Computed values

interstitial oxygen near the interface between HfO2 and Ge(001), 5.9 Å into the amorphous HfO2 from interface 1, the upper (001) face of Ge against HfO2, bonded to 3 Hf + 1 O at charge 0, bonded to 3 Hf at charge -2 by HISS (remark: one site in one model; includes a wider rearrangement of the stack; the defect moves or rebonds away from this site; its depth differs with its charge; the same calculation in HSE06 missed its lab check) -> Fermi energy relative to the Ge VBM at which charge states 0 and -2 are equally stable 0.11 eV
interstitial hydrogen near the interface between SiO2 and Ge(001), 0.4 Å into the amorphous SiO2 from interface 2, bonded to 1 O at charge +1, bonded to 1 O at charge -1 by TASK (remark: one site in one model; includes a wider rearrangement of the stack; its rebonding leaves an atom further out short of a bond; the H stays a proton, with its electrons on the stack's own atoms; its depth differs with its charge; the same calculation in HSE06 missed its lab check) -> Fermi energy relative to the Ge VBM at which charge states +1 and -1 are equally stable 0.33 eV
interstitial hydrogen near the interface between Al2O3 and Ge(001), 3.9 Å into the Ge from interface 1, the upper (001) face of Ge against Al2O3, bonded to 2 Ge at charge +1, bonded to 1 Ge at charge -1 by TASK (remark: one site in one model; the same calculation in HSE06 missed its lab check) -> Fermi energy relative to the Ge VBM at which charge states +1 and -1 are equally stable 0.33 eV